First-principles data

amorphous SiO₂ with 4.1 OH/nm², MoOCl4 adsorbed on a full inhibitor layer of trimethoxy(propyl)silane (bound by Si(nPr)(OMe)3 + H* → SiC5H13O2* + CH4O; 2.8 per nm²), 1.45 nm² cell, gas at 10 Pa / transition-state theory on optB88-vdW//r2SCAN+rVV10 (remark: not checked against measurements; one patch of a glass that a learned potential made; the slab has a lower form; with estimated vibrations) / log10 of the equilibrium fractional coverage by the intact molecule, ignoring reactions (400 °C): -8.6
gaseous InMe(OH)2, name: dihydroxo(methyl)indium / binary-encounter-Bethe (BEB) theory on Hartree-Fock orbitals with an ωB97M-V threshold (remark: not checked against measurements) / electron-impact ionization rate coefficient (Maxwellian electrons, kT = 2 eV): 1.4e-16 m³/s / electron-impact ionization rate coefficient (Maxwellian electrons, kT = 3 eV): 1.3e-15 m³/s / electron-impact ionization rate coefficient (Maxwellian electrons, kT = 5 eV): 1e-14 m³/s / electron-impact ionization rate coefficient (Maxwellian electrons, kT = 10 eV): 6e-14 m³/s
Si(OH)₃-OSiH₃ + NH₄⁺/F⁻ (aqueous Si–O cleavage, SiO₂ cluster model), 3 further explicit waters, etchant at 1 mol/L, its parts already together, associative path / B3LYP-D4/C-PCM (remark: this method missed its lab check) / Gibbs energy rise at 25 °C (between the two points that set ωB97M-V's barrier): 71.4 kJ/mol
the gas-phase reaction Si(CH3)3(N(CH3)2) + SiH(NH2)3 → SiH(CH3)3 + Si(NH2)3(N(CH3)2), second reactant: a molecular model of a hydride on nitride; surface modeled: silicon nitride / ωB97X-D3(BJ) / Si-N distance (reacting bond in the first reactant): 1.74 Å / Si-N Mayer bond order (reacting bond in the first reactant): 1.07 / Hirshfeld charge on the Si in the first reactant: 0.41 e / Si-H distance (reacting bond in the second reactant): 1.49 Å / Si-H Mayer bond order (reacting bond in the second reactant): 0.95 / Hirshfeld charge on the Si in the second reactant: 0.42 e
a free-standing (001) film of 6 cation layers cut from polar orthorhombic (Pca21) HfO2, polar axis c, with 2 × (O replaced by NH) on each face per 26 Å² cell, faces named by its polarization as cut / r2SCAN on r2SCAN+rVV10 geometries (remark: not checked against measurements; the film left that phase as it relaxed, and what it became depends on the search; sensitive to the arrangement of H) / vacuum level at the polarization's positive face minus that at its negative face: 0.00 eV
orthorhombic RhSi [Pnma, #62], off-center substitutional B at the Rh site / PBEsol + defect scattering theory (remark: not checked against measurements; only the initial slope, as a whole at.% may add far less) / residual resistivity in the dilute limit (averaged over directions): 163 μΩ cm per at.%
gaseous Hf(NMe2), name: (dimethylamido)hafnium / binary-encounter-Bethe (BEB) theory on Hartree-Fock orbitals with an ωB97M-V threshold (remark: not checked against measurements; Hartree-Fock's electronic state may differ from DFT's) / total electron-impact ionization cross section at 8 eV: 1.21 Å² / total electron-impact ionization cross section at 10 eV: 2.71 Å² / total electron-impact ionization cross section at 12 eV: 4.09 Å² / total electron-impact ionization cross section at 15 eV: 5.81 Å² / total electron-impact ionization cross section at 20 eV: 8.51 Å² / total electron-impact ionization cross section at 30 eV: 11.8 Å²
InGaZnO₄ in a low-density amorphous state at 4.75 g/cm³, Zn atom (neighbours O at 1.92, 1.94, 1.95 and 2.25 Å; H at 1.78 Å; nearest metal Zn at 2.92 Å; 1.78 Å from the defect) at interstitial H (charge 0; as H on metal; nearest metals Zn at 1.8 Å, Zn at 1.8 Å, In at 2.7 Å, Ga at 2.9 Å and In at 3.1 Å) / HSE06 on r2SCAN geometries (remark: a learned potential made the glass; the structure isn't a minimum in HSE06; this form is never the stable one in HSE06) / net s spin on the atom (in its PAW sphere): -0.014 electrons / net p spin on the atom (in its PAW sphere): -0.002 electrons / net d spin on the atom (in its PAW sphere): 0.073 electrons
Heusler Cu₂ZrAl / r2SCAN + Boltzmann transport with electron-phonon scattering (remark: this method missed its lab check) / phonon-limited resistivity at 295 K: 16.9 μΩ cm / electron mean free path at 295 K, as ρλ over the phonon-limited resistivity: 7.28 nm
Mo(110) + 3.6 F nm⁻² (terrace), etch step *MoOF2 + *F → MoOF3(g) (the Mo is an adatom, and takes F from the terrace), 1.12 nm² cell / r2SCAN+rVV10 (remark: the open-shell product is less sure) / zero-point correction to the reaction energy (to the separated products): -0.03 eV
homogeneous gas reaction in which Co(CO)₂(NO) oxidatively adds HCl to afford CoHCl(CO)₂(NO) / ωB97X-D3(BJ) / Cl-H distance (reacting bond in the second reactant): 1.28 Å / Cl-H Mayer bond order (reacting bond in the second reactant): 0.99 / Hirshfeld charge on the Cl in the second reactant: -0.13 e
non-crystalline Si₂N₂O, reaction Si-O + HBr → Si-Br + H-O of one molecule with one Si-O bond, at one 1.63 Å bond picked for a low transition state and for a low product, with the attacked Si bonded to 3 O and 1 N, and the leaving O to 2 Si at an angle of 120° to the bond / transition-state theory on r2SCAN+rVV10 (remark: not checked against measurements; a learned potential made the glass; may be several orders of magnitude too high; rough, as the saddle's unstable mode wasn't resolved; the attacked bond doesn't fully break; no tunnelling or back reaction) / log10 of the rate constant in s⁻¹ (once the molecule is beside the bond, 25 °C): 8.4 / log10 of the rate per bond in s⁻¹ (in equilibrium with the gas at 1 bar, 25 °C): -4.2
heavily titanium-doped β-Ga₂O₃ (C2/m) with dopants occupying 8.33% of the gallium sites (3.2×10²¹ atoms/cm³), periodic array of neutral dopants, site beside 6 O, at the undoped r2SCAN lattice, no spin-orbit coupling / HSE06 on r2SCAN geometries (remark: not checked against measurements) / mean energy of the lowest minority-spin Ti d level in the conduction band (above the valence band edge): 6.82 eV / bottom of the lowest minority-spin Ti d level in the conduction band (above the valence band edge): 6.52 eV / top of the lowest minority-spin Ti d level in the conduction band (above the valence band edge): 7.02 eV / filling of the lowest minority-spin Ti d level in the conduction band: 0.0 % / share on Ti of the lowest minority-spin Ti d level in the conduction band: 77 %
free-standing Hf₀.₅Zr₀.₅O₂ slab (parent phase: monoclinic P21/c, orientation: (111), cation layers: 5), Hf and Zr in alternate planes, with 3 H2O taken up on each face per 49 Å² cell / PBEsol on r2SCAN+rVV10 geometries (remark: not checked against measurements) / energy relative to the bulk monoclinic (P21/c) phase and free H2O at 0 K: -7.5 meV per cation
gas-phase dissociative electron attachment e⁻ + ZnMe(OMe) → Zn(OMe) + CH3⁻ / CCSD(T)//ωB97X-D3(BJ) (remark: not checked against measurements) / thermochemical threshold energy at 0 K: 3.26 eV
gas-phase dissociative ionization e⁻ + SiCl(OMe)3 → SiCl(OMe)2 + OCH3⁺ (rearranged) + 2 e⁻ / B2GP-PLYP-D3(BJ)//ωB97X-D3(BJ) (remark: not checked against measurements) / thermochemical threshold energy at 0 K: 12.40 eV
a-BN (sp²), reaction B-N + H2 → B-H + H-N of one molecule with one B-N bond, at one 1.44 Å bond picked as typical, with the attacked B bonded to 3 N, and the leaving N to 3 B at angles of 110° and 119° to the bond / r2SCAN on r2SCAN+rVV10 geometries (remark: the same calculation in r2SCAN+rVV10 missed its lab check on reaction energies; the glass is a bond-switching model) / reaction energy (from the free gas and the empty glass, negative if favourable): 0.55 eV
methylated silica glass (SiCOH) with equal numbers of methyl groups and Si atoms (simulation cell Si₂₂C₂₂O₃₃H₆₆), one Ne atom, at one cell's bottleneck, centred 1.56 Å from the nearest atom of the undisturbed glass, closest contact Ne to H 2.48 Å, at the transition state / r2SCAN+rVV10 (remark: the glass is a bond-switching model) / harmonic wavenumber of the guest with the glass held still (highest mode): 140 cm-1 / harmonic wavenumber of the guest with the glass held still (2nd highest mode): 70 cm-1
Ti adatom on free-standing 1L 1H-WS₂ with one V_W point defect, where it lands / r2SCAN+rVV10 / Bader charge of Ti: 1.67 e / shortest Ti-S distance: 2.41 Å / shortest Ti-W distance: 3.16 Å
the reaction CCHCHCHC* → CHCHCHC* + C* on Si-terminated C49-TiSi2(021) (axes a < c < b) / optB88-vdW//rev-vdW-DF2 (remark: the same calculation in rev-vdW-DF2 missed its lab check) / activation barrier from the adsorbed reactant: 0.94 eV
cubic NiAl [Pm3̄m, #221], isolated 3.04 nm thick (110) slab, 15 atomic layers, 300 K, current along [1-10] / RPBE on rescaled r2SCAN geometries (remark: not checked against measurements) / ballistic conductance per width (Fermi level shifted by -0.2 eV): 35.2 G₀/nm / ballistic conductance per width (Fermi level shifted by -0.1 eV): 35.7 G₀/nm / ballistic conductance per width (Fermi level shifted by +0.1 eV): 35.9 G₀/nm / ballistic conductance per width (Fermi level shifted by +0.2 eV): 36.7 G₀/nm
ScBr₃/ScSi(010) (Sc/Si-terminated, axis convention c < a < b) / detailed balance with unit sticking on rev-vdW-DF2 (remark: this method missed its lab check on binding energies; the program warned about an electronic state) / log10 of the desorption rate constant in s⁻¹ (200 °C): -24.6 / log10 of the desorption rate constant in s⁻¹ (300 °C): -17.3 / log10 of the desorption rate constant in s⁻¹ (400 °C): -12.2
gas-phase dissociative ionization e⁻ + BBr3(SMe2) → BBr3 + Me2S⁺ + 2 e⁻ / ωB97M-V//ωB97X-D3(BJ) (remark: not checked against measurements) / thermochemical threshold energy at 0 K: 9.39 eV
gaseous Fe(CO)4, name: tetracarbonyliron / ωB97X-D3(BJ) (remark: a ground state's spin is unsure) / zero-point energy: 0.876 eV
W(C6H6)2 adsorbed on W(110) / r2SCAN+rVV10//rev-vdW-DF2 (remark: the same calculation in rev-vdW-DF2 missed its lab check) / adsorption energy (negative if bound): -2.23 eV / formation energy (against W(s), CH4(g) and H2(g)): 14.91 eV
Si, sulfur on a lattice site paired with a hydrogen interstitial defect, charge +1, C3v symmetry / HSE06 at r2SCAN's lattice / bond length H-Si (at the defect, 64-site cell, one k-point): 1.522 Å / mean distance from S to 3 Si neighbours (for the defect's S, 64-site cell, one k-point): 2.323 Å
gas-phase reaction TiCp2Cl2 + H2 → TiCpHCl2 + CpH / transition-state theory on ωB97M-V//PBE0-D3(BJ) (remark: not checked against measurements) / log10 of the rate per molecule in s⁻¹ under 100 Pa of the co-reactant (200 °C): -16.8 / log10 of the rate per molecule in s⁻¹ under 100 Pa of the co-reactant (300 °C): -13.1 / log10 of the rate per molecule in s⁻¹ under 100 Pa of the co-reactant (400 °C): -10.5
amorphous In-Ga-Zn oxide (In:Ga:Zn = 4:2:3), O atom (neighbours Zn at 2.00 Å (which has 4 O), In at 2.09 Å (5 O), In at 2.20 Å (5 O), In at 2.45 Å (6 O); 2.23 Å from the defect) at an O vacancy (charge +2; the missing O was bonded to 2 In, 1 Ga and 1 Zn; nearest metals Zn at 2.0 Å, In at 2.3 Å, In at 2.4 Å, Ga at 2.5 Å and Ga at 2.7 Å) / r2SCAN with half a core hole (remark: such values missed their lab check; a learned potential made the glass) / shift of the onset of the O K-edge absorption (relative to the same atom without the defect): -0.11 eV / shift of the centroid of the O K-edge absorption (relative to the same atom without the defect): -0.24 eV
insertion SiHCl₃(g) + SiF₂(g) → SiHF₂SiCl₃(g) / ωB97M-V//ωB97X-D3(BJ) / Eckart tunneling factor at the highest transition state (100 °C): 1.1 / Eckart tunneling factor at the highest transition state (200 °C): 1 / Eckart tunneling factor at the highest transition state (300 °C): 1 / Eckart tunneling factor at the highest transition state (400 °C): 1
alpha-Al₂O₃ [R3̄c, #167], copper interstitial defect, charge +2, spin 1/2, about Ci symmetry, nucleus: Al with 6 O at 1.81 to 2.07 Å, 2.83 Å from the atom with the most spin, mean of 2 alike / DD-PBE0 on HSE06 geometries (remark: the isotropic part lacks core polarization) / isotropic ²⁷Al hyperfine coupling a: -2.15 MHz / axial ²⁷Al hyperfine coupling b (A∥ = a + 2b): 0.71 MHz
CCHCHCO adsorbed on Rh(111) already carrying 6.0 O adatoms per square nanometre, 1.01 nm² cell / RPBE//rev-vdW-DF2 (remark: the same calculation in rev-vdW-DF2 missed its lab check on clean surfaces; the layer rearranges into a higher form than its reference, and a lower one may exist) / formation energy (against CH4(g), H2O(g) and H2(g)): 6.63 eV / change in adsorption energy from the clean surface (positive if weaker): 0.70 eV
gaseous RuO2Cl2, name: dichlorodioxoruthenium / ωB97M-V without VV10//ωB97X-D3(BJ) / dipole moment: 0.82 D